DFT results

| Crystal | Symmetry | System | Method | Remark | Result | observed |
|---|---|---|---|---|---|---|
| TaBO4 (tantalum borate) | I41/amd, #141 | - | G₀W₀@r2SCAN (with r2SCAN's spin-orbit coupling added) | - | calculated energy difference between the lowest direct and fundamental quasiparticle gaps (G₀W₀ including spin–orbit coupling) 0.04 eV | - |
| InLi3O8V2 | R3, #146 | point defect v_O⁰, O-rich | DFT-r2SCAN | - | defect formation enthalpy ΔH_f 3.84 eV | - |
| MgAl2HfN4 | R-3m | - | DFT-r2SCAN | - | density 5.87 g/cm3; energy relative to competing phases 171 meV per atom; cohesive energy 5.79 eV atom⁻¹ | - |
| ordered Cs0.5Rb0.5Sn0.5Ge0.5I2Br | P21, #4 | - | r2SCAN+rVV10 | - | calculated smallest direct band-gap energy E_g,dir 1.15 eV | - |
| Ir2Pd2Zr | Cmmm, #65 | - | DFT-r2SCAN | - | density 14.73 g/cm3; cohesive energy 6.27 eV atom⁻¹; density of states at the Fermi level 0.54 per eV per atom | - |
| Be3Mo2Si | P4332, #212 | - | DFT-r2SCAN | - | shear modulus μ 151 GPa; tensile modulus 368 GPa | - |
| Bi2CdO4 | I4/mmm, #139 | - | DFT-r2SCAN | - | magnetization M 0.00 μB/atom | - |
| charge-disproportionated calcium ferrate(IV) | - | - | DFT-HSE06 | - | volume per atom 10.6 Å³ per atom | - |
| ordered CdSn0.6Ge0.4N2 | I-4, #82 | - | the study of doping limits (r2SCAN, against HSE06's band edges) | - | E_F − E_V at the p-type doping limit 1.46 eV; n-type dopability limit below the conduction-band minimum (CBM) -1.97 eV | - |
| SrTa2O6 (strontium metatantalate) | Aea2, #41 | - | DFT-HSE06 | without LO-TO splitting | highest-frequency Γ mode without LO–TO splitting 910 1/cm | - |
| BeP2Si | R32, #155 | - | DFT-HSE06 | - | formation enthalpy -0.21 eV atom⁻¹ | - |
| GeLa3NaS3 | I4132, #214 | - | DFT-HSE06 | - | calculated smallest direct band-gap energy E_g,dir 0.39 eV; calculated band gap including spin-orbit coupling 0.15 eV | - |
| ordered Sc0.5Al0.5ZrN | P63/mmc, #194 | - | DFT-r2SCAN | - | formation enthalpy -1.50 eV atom⁻¹ | - |
| C2N6Si5Zn3 | I-43m, #217 | - | DFT-r2SCAN | - | optical dielectric constant calculated with r2SCAN 5.22 | - |
| brunogeierite (iron orthogermanate) | - | - | DFT-HSE06 | - | calculated smallest direct band-gap energy E_g,dir 2.15 eV; density 5.52 g/cm3; energy relative to competing phases -26 meV per atom | optical gap = 2.3 eV (spinel, single crystal, approximate, optical absorption edge), density = 5.51 g/cm³ (spinel, calculated from cell) |
| Zn8(NH2)3(OH)2F11 | P1 | - | DD-RSH-CAM with spin-orbit coupling | - | calculated bandgap difference (lowest direct − fundamental, DD-RSH-CAM) 0.11 eV | - |